formula	symmetry	case	functional	remark	result	observed
AlGaIn2N4	#156	(0001) in-plane biaxial strain of +0.8%	PBEsol	-	harmonic average of the effective mass of holes over crystal directions 0.267 mₑ; elastic strain energy 1.478 meV per atom; average in-plane stress (tensile positive) 2.378 GPa	-
SnGeSi2O8	#143	at a pressure of 6 GPa	PBEsol	doubtful	harmonic average of the effective mass of holes over crystal directions 1.190 mₑ	-
Al8C4S3O	#160	-	PBEsol	doubtful	harmonic average of the effective mass of holes over crystal directions 0.477 mₑ	-
Ga4PAs3	Pmm2	-	PBEsol	-	harmonic average of the effective mass of holes over crystal directions 0.116 mₑ	-
In2ZnSiO6	#148	(0001) in-plane biaxial strain of +1%	PBE	doubtful	harmonic average of the effective mass of holes over crystal directions 1.803 mₑ	-
SnPbCSe	#160	-	LDA	-	harmonic average of the effective mass of holes over crystal directions 0.569 mₑ	-
Cd3ZnSe4	Pm	-	LDA	-	harmonic average of the effective mass of holes over crystal directions 0.158 mₑ; Voigt–Reuss–Hill shear modulus 18.65 GPa; E_VRH 50.61 GPa; Poisson's ratio (Voigt–Reuss–Hill average) 0.357; speed of sound (longitudinal, polycrystalline) 3.820 km/s	-
CsRbCd2F6	Fm-3m	-	WC	doubtful	harmonic average of the effective mass of holes over crystal directions 1.042 mₑ	-
MoWTe4	#187	(0001) in-plane biaxial strain of -1.5%	rev-vdW-DF2	-	harmonic average of the effective mass of holes over crystal directions 0.560 mₑ; elastic strain energy 5.752 meV per atom; average in-plane stress (tensile positive) -2.418 GPa	-
Pb5S3Te2	#166	(0001) in-plane biaxial strain of -0.8%	PBEsol	doubtful: the gap is so narrow that the bands may be inverted	harmonic average of the effective mass of holes over crystal directions 0.103 mₑ	-
BeCdSSe	#25	-	PBEsol	-	harmonic average of the effective mass of holes over crystal directions 0.340 mₑ; Voigt–Reuss–Hill shear modulus 29.25 GPa; E_VRH 76.97 GPa; Poisson's ratio (Voigt–Reuss–Hill average) 0.316; speed of sound (longitudinal, polycrystalline) 4.786 km/s	-
hexagonal LaCl3	#176	-	r²SCAN	doubtful	harmonic average of the effective mass of holes over crystal directions 1.695 mₑ	-
CaPbTe2	P4/mmm	+0.8% biaxial strain in the (001) plane	LDA	doubtful	harmonic average of the effective mass of holes over crystal directions 0.109 mₑ	-
SnSi5C6	C2	+2.4% biaxial strain in the (100) plane	PBEsol	-	harmonic average of the effective mass of holes over crystal directions 0.506 mₑ; elastic strain energy 19.27 meV per atom; average in-plane stress (tensile positive) 11.20 GPa	-
PbHfSr2O6	#225	at a pressure of 4.5 GPa	mBJ	-	harmonic average of the effective mass of holes over crystal directions 0.695 mₑ	-
SrLi4Se2I2	#123	under uniaxial strain of +2% in the [110] direction	PBEsol	-	harmonic average of the effective mass of holes over crystal directions 0.666 mₑ; elastic strain energy 1.384 meV per atom; uniaxial stress σ (positive in tension) 0.813 GPa	-
wurtzite GaP	-	(10-10) in-plane biaxial strain of +1.6%	LDA	-	harmonic average of the effective mass of holes over crystal directions 0.200 mₑ	unstrained GaP (F-43m): hole mass = 0.5 m_e (298 K)
SbBN2	#164	-	LDA	-	harmonic average of the effective mass of holes over crystal directions 0.548 mₑ	-
WSnO5	#9	under uniaxial strain of -2% in the [010] direction	PBEsol	doubtful	harmonic average of the effective mass of holes over crystal directions 5.405 mₑ	-
kalsilite (AlKSiO4)	#173	-	GLLB-SC	-	harmonic average of the effective mass of holes over crystal directions 2.674 mₑ	-
Zn2GeSiN4	#7	under uniaxial strain of -1% in the [001] direction	PBE	-	harmonic average of the effective mass of holes over crystal directions 1.099 mₑ; elastic strain energy 0.892 meV per atom; uniaxial stress σ (positive in tension) -2.469 GPa	-
ScSi2TaO8	#119	(110) in-plane biaxial strain of -0.75%	rSCAN	-	harmonic average of the effective mass of holes over crystal directions 2.297 mₑ	-
Mg3P2	#164	-	r²SCAN+D3(BJ)	-	harmonic average of the effective mass of holes over crystal directions 0.352 mₑ; Voigt–Reuss–Hill shear modulus 33.93 GPa; E_VRH 87.52 GPa; second-order elastic constant C11 130.9 GPa; second-order elastic constant C12 59.48 GPa	-
ScCu2GaO4	P312	+3% biaxial strain in the (0001) plane, other dimensions held	PBEsol	-	harmonic average of the effective mass of holes over crystal directions 2.924 mₑ; elastic strain energy 17.58 meV per atom; average in-plane stress (tensile positive) 7.837 GPa	-